| Formula | Space group | Case | Functional | Remark | Result |
|---|---|---|---|---|---|
| Hf₂PbC | #194 | -1.5% equibiaxial strain in (0001) | DFT-PBEsol | - | density of states within about 0.2 eV of the Fermi level 0.418 states/eV per atom; energy relative to the unstrained cell 6.662 meV/atom; mean in-plane stress, positive in tension -3.649 GPa |
| Sn₃CSi₂ | #44 | - | SG4 | doubtful: it relaxed to a cell whose proportions differ from the given one's by over 8% | density of states within about 0.2 eV of the Fermi level 0.287 states/eV per atom |
| NbO | Pm-3m | -1% uniaxial strain along [111] | OFR2 | - | density of states within about 0.2 eV of the Fermi level 0.360 states/eV per atom; energy relative to the unstrained cell 1.197 meV/atom; uniaxial stress, positive in tension -3.048 GPa |
| NaMgLaAg | F-43m | - | WC | - | density of states within about 0.2 eV of the Fermi level 0.958 states/eV per atom; mean Fermi velocity 3.171 10⁵ m/s |
| VMn₂ | #12 | - | DFT-PBEsol | - | density of states within about 0.2 eV of the Fermi level 1.215 states/eV per atom; spin polarisation near the Fermi level 5.23 %; shear modulus (Hill average) 126.3 GPa; Young's modulus (Hill average) 327.6 GPa; largest spin moment on one atom 0.152 μB; Poisson's ratio (Hill average) 0.297 |
| HfPtAu2 | P4/mmm | - | vdW-DF2 | doubtful: it relaxed to a cell whose proportions differ from the given one's by over 8% | density of states within about 0.2 eV of the Fermi level 0.958 states/eV per atom; mean Fermi velocity 3.398 10⁵ m/s; elastic constant C11 151.6 GPa; elastic constant C12 158.2 GPa; elastic constant C13 100.6 GPa; elastic constant C33 120.2 GPa |
| CuPtAl₂ | #65 | constrained to the IrPtAl₂ lattice | DFT-HSE06 | - | density of states within about 0.2 eV of the Fermi level 0.225 states/eV per atom; mean Fermi velocity 9.644 10⁵ m/s |
| V₂MnFeRu₄ | #139 | - | DFT-r2SCAN | - | density of states within about 0.2 eV of the Fermi level 0.651 states/eV per atom; spin polarisation near the Fermi level 8.00 %; largest spin moment on one atom 3.541 μB |
| Mg3PtCu2 | P4/mmm | - | DFT-PBEsol | - | density of states within about 0.2 eV of the Fermi level 0.317 states/eV per atom; Drude plasma energy (mean over directions) 7.370 eV; Drude plasma energy (in the basal plane) 7.626 eV; Drude plasma energy (along c) 6.831 eV; resistivity times mean free path, ρλ (mean over directions) 8.971 10⁻¹⁶ Ω m²; resistivity times mean free path, ρλ (in the basal plane) 8.155 10⁻¹⁶ Ω m² |
| AgRuAu₂ | #119 | - | DFT-PBEsol | - | density of states within about 0.2 eV of the Fermi level 1.048 states/eV per atom; mean Fermi velocity 2.448 10⁵ m/s; spin polarisation near the Fermi level -48.20 %; shear modulus (Hill average) 49.23 GPa; Young's modulus (Hill average) 135.1 GPa; elastic constant C11 212.3 GPa |
| Hf₃FeRh₂ | #123 | - | DFT-r2SCAN | - | density of states within about 0.2 eV of the Fermi level 0.651 states/eV per atom; spin polarisation near the Fermi level 21.72 %; largest spin moment on one atom 1.664 μB |
| PtCd5 | P-62m | - | DFT-r2SCAN | - | density of states within about 0.2 eV of the Fermi level 0.275 states/eV per atom; Drude plasma energy (mean over directions) 7.350 eV; Drude plasma energy (in the basal plane) 7.186 eV; Drude plasma energy (along c) 7.668 eV; resistivity times mean free path, ρλ (mean over directions) 11.15 10⁻¹⁶ Ω m²; resistivity times mean free path, ρλ (in the basal plane) 11.46 10⁻¹⁶ Ω m² |
| Hf6PtAl2 | P-62m | at 8 GPa | DFT-HSE06 | - | density of states within about 0.2 eV of the Fermi level 0.549 states/eV per atom |
| Au₃ZnAl₂ | #123 | - | HISS | - | density of states within about 0.2 eV of the Fermi level 0.207 states/eV per atom |
| WTiSi₃C₅ | #156 | - | BLYP+SOC | - | density of states within about 0.2 eV of the Fermi level 0.326 states/eV per atom |
| Al4PN2Sb | P-4m2 | - | DFT-HSE06 | - | density of states within about 0.2 eV of the Fermi level 0.169 states/eV per atom |
| TiNbVW | F-43m | at 3 GPa | DFT-HSE06 | - | density of states within about 0.2 eV of the Fermi level 1.271 states/eV per atom; mean Fermi velocity 4.697 10⁵ m/s |
| Zr₂Cd | #139 | - | HSEsol | - | density of states within about 0.2 eV of the Fermi level 0.593 states/eV per atom; mean Fermi velocity 4.042 10⁵ m/s |
| B2 VRu | #221 | - | rev-vdW-DF2 | - | density of states within about 0.2 eV of the Fermi level 1.669 states/eV per atom; mean Fermi velocity 2.964 10⁵ m/s |
| InGa₄P₂Bi₃ | #160 | - | AM05 | - | density of states within about 0.2 eV of the Fermi level 0.104 states/eV per atom |
| GeSi₇C₂ | #160 | -2% equibiaxial strain in (0001) | optB88-vdW | - | density of states within about 0.2 eV of the Fermi level 0.142 states/eV per atom |
| LaAuZn₂Sn | #107 | - | DFT-r2SCAN | - | density of states within about 0.2 eV of the Fermi level 0.391 states/eV per atom |
| Ge3Se | Cmcm | - | DFT-r2SCAN | - | density of states within about 0.2 eV of the Fermi level 0.422 states/eV per atom |
| ScCu₄Cd | #216 | -1.2% equibiaxial strain in (110) | DFT (LDA) | - | density of states within about 0.2 eV of the Fermi level 0.486 states/eV per atom; energy relative to the unstrained cell 3.633 meV/atom; mean in-plane stress, positive in tension -3.621 GPa |
| PdSe | P42/mmc | at 1.5 GPa | DFT (LDA) | - | density of states within about 0.2 eV of the Fermi level 0.295 states/eV per atom; mean Fermi velocity 2.772 10⁵ m/s |
| SrMg₂In₂ | #139 | - | DFT-HSE06 | - | density of states within about 0.2 eV of the Fermi level 0.395 states/eV per atom |
| CaLaS₂ | #166 | constrained to the CaYS₂ lattice | DFT-HSE06 | - | density of states within about 0.2 eV of the Fermi level 0.285 states/eV per atom; mean Fermi velocity 7.243 10⁵ m/s |
| Ge₆SiC | #156 | -0.75% equibiaxial strain in (0001) | HISS | - | density of states within about 0.2 eV of the Fermi level 0.042 states/eV per atom; energy relative to the unstrained cell 1.511 meV/atom; mean in-plane stress, positive in tension -1.709 GPa |
| NbCuNi₆ | #65 | -1% equibiaxial strain in (001) | MN15-L | - | density of states within about 0.2 eV of the Fermi level 0.945 states/eV per atom |
| Nb₃C | #71 | - | DFT-HSE06 | - | density of states within about 0.2 eV of the Fermi level 0.447 states/eV per atom; mean Fermi velocity 4.634 10⁵ m/s |
| Ru2PdAl3 | Cmmm | - | DFT-r2SCAN | - | density of states within about 0.2 eV of the Fermi level 0.198 states/eV per atom; Drude plasma energy (mean over directions) 4.959 eV; resistivity times mean free path, ρλ (mean over directions) 16.37 10⁻¹⁶ Ω m² |
| FeIr2Rh | I-4m2 | at 4 GPa | DFT (LDA) | - | density of states within about 0.2 eV of the Fermi level 1.184 states/eV per atom; mean Fermi velocity 4.161 10⁵ m/s; spin polarisation near the Fermi level -5.02 %; largest spin moment on one atom 1.277 μB |